Calculated properties

Calculations on cubic HgSrKAs (space group F-43m) with PET-MAD-S 1.6 (machine-learned potential) yield a G_Hill of 16.66 GPa, a polycrystalline Young's modulus (Hill) of 42.38 GPa, an elastic stiffness constant C11 of 55.94 GPa, an elastic stiffness constant C12 of 18.59 GPa, an elastic stiffness constant C44 of 15.43 GPa and a Hill-averaged Poisson ratio of 0.272.

With PBEsol, we obtain for monoclinic Ge3HfO8 (space group C2/m) a G_Hill of 120.2 GPa, a polycrystalline Young's modulus (Hill) of 306.7 GPa, a Hill-averaged Poisson ratio of 0.276, a vL (polycrystal) of 7.367 km/s and an aggregate shear-wave velocity VS of 4.100 km/s.

With PET-OMat-S (machine-learned potential), we obtain for tetragonal Ca3STe2 (space group I4/mmm) a G_Hill of 26.34 GPa, a polycrystalline Young's modulus (Hill) of 64.82 GPa, an elastic stiffness constant C11 of 74.00 GPa, an elastic stiffness constant C12 of 29.36 GPa, an elastic stiffness constant C13 of 16.58 GPa and an elastic stiffness constant C33 of 87.85 GPa.

Calculations on cubic TiZrBa2S6 (space group Fm-3m) with MACE-MPA-0 (machine-learned potential) yield a G_Hill of 33.35 GPa, a polycrystalline Young's modulus (Hill) of 85.08 GPa, an elastic stiffness constant C11 of 116.9 GPa, an elastic stiffness constant C12 of 36.29 GPa, an elastic stiffness constant C44 of 29.39 GPa and a Hill-averaged Poisson ratio of 0.276.

With PBEsol, we obtain for tetragonal WCd2MgN4 (space group I-42m) a G_Hill of 44.96 GPa, a polycrystalline Young's modulus (Hill) of 120.8 GPa, an elastic stiffness constant C11 of 169.2 GPa, an elastic stiffness constant C12 of 104.1 GPa and an elastic stiffness constant C13 of 108.8 GPa.

Calculations on tetragonal Sn2ZnMgAs4 (space group I-4) with MACE-MPA-0 (machine-learned potential) yield a G_Hill of 19.66 GPa, a polycrystalline Young's modulus (Hill) of 52.79 GPa, an elastic stiffness constant C11 of 72.96 GPa, an elastic stiffness constant C12 of 47.45 GPa, an elastic stiffness constant C13 of 47.48 GPa and an elastic stiffness constant C33 of 71.69 GPa.

Calculations on orthorhombic GaNi2Lu2 (space group Immm) with SevenNet-l3i5 (machine-learned potential) yield a G_Hill of 27.23 GPa, a polycrystalline Young's modulus (Hill) of 75.01 GPa, a Hill-averaged Poisson ratio of 0.377, a vL (polycrystal) of 3.700 km/s, an aggregate shear-wave velocity VS of 1.642 km/s and a θD from elastic constants of 211.9 K.

With PBEsol, we obtain for orthorhombic Ga2Ca2O5 (space group Fmmm) a G_Hill of 57.90 GPa, a polycrystalline Young's modulus (Hill) of 151.3 GPa, a largest normal-mode wavenumber at the simulation cell's Brillouin-zone center of 717.5 cm^-1, a Hill-averaged Poisson ratio of 0.307, a vL (polycrystal) of 6.754 km/s and an aggregate shear-wave velocity VS of 3.566 km/s.

Calculations on FeAsO4 (space group I41md) with PET-OMat-S (machine-learned potential) yield a G_Hill of 91.95 GPa, a polycrystalline Young's modulus (Hill) of 207.5 GPa, an elastic stiffness constant C11 of 345.8 GPa, an elastic stiffness constant C12 of -90.25 GPa, an elastic stiffness constant C13 of 16.99 GPa and an elastic stiffness constant C33 of 258.4 GPa.

With PBEsol, we obtain for Sn6Se5Te (space group C2/m) a G_Hill of 30.71 GPa, a polycrystalline Young's modulus (Hill) of 77.42 GPa, a Hill-averaged Poisson ratio of 0.260, a vL (polycrystal) of 3.875 km/s, an aggregate shear-wave velocity VS of 2.206 km/s and a θD from elastic constants of 243.1 K.

With MACE-MPA-0 (machine-learned potential), we obtain for orthorhombic GaRuMg (space group Cmcm) a G_Hill of 52.41 GPa, a polycrystalline Young's modulus (Hill) of 128.2 GPa, a Hill-averaged Poisson ratio of 0.223, a vL (polycrystal) of 4.694 km/s, an aggregate shear-wave velocity VS of 2.804 km/s and a θD from elastic constants of 365.1 K.

Calculations on tetragonal Cd4Ca4SiGe3 (space group I4mm) with PET-OMat-S (machine-learned potential) yield a G_Hill of 27.67 GPa, a polycrystalline Young's modulus (Hill) of 69.39 GPa, a largest normal-mode wavenumber at the simulation cell's Brillouin-zone center of 214.6 cm^-1, a ΔE_mix vs. P4/nmm CaCdGe and P4/nmm CaCdSi of 1.155 meV per atom, a Hill-averaged Poisson ratio of 0.254 and a vL (polycrystal) of 4.140 km/s.